BaLaZn2Si2 (P-3m1), (11-20) surface, 4.2 Å film by r²SCAN -> work function 2.60 eV
Hf<sub>3</sub>RhCo<sub>2</sub>Al<sub>3</sub> intermetallic, (10-10) surface slab, approximately 12 Å thick, indexed in the ordered unit cell, with Ti on the outermost Hf sites by OFR2 -> work function 3.98 eV
Ni<sub>6</sub>SbTe<sub>2</sub>(100) slab (I4mm), 5.6 Å thick layer by GGA-PBEsol (remark: doubtful: the cells may differ in a second way, such as a distortion that only some of them made, so their differences needn't come from the stated change) -> work function 4.59 eV
Mg<sub>3</sub>VRh<sub>4</sub> intermetallic (P4/mmm), (110) surface plane, 8.6 Å thick layer by GGA-PBEsol -> work function 4.46 eV
Au<sub>2</sub>InSn intermetallic (R3m), (11-20) surface plane, 5.9 Å thick layer by HISS (remark: doubtful) -> work function 4.38 eV
TiAsS<sub>4</sub> (P2/m), nanosheet, 2 layers thick by r2SCAN+D3(BJ) -> work function 6.17 eV
ordered TiIn<sub>0.8</sub>Al<sub>0.2</sub>(110) slab (P4/mmm), 8.3 Å thick layer by r2SCAN+rVV10 -> work function 4.21 eV
Hf2Sn, (001) film, about 14 Å thick by GGA-PBEsol -> work function 3.96 eV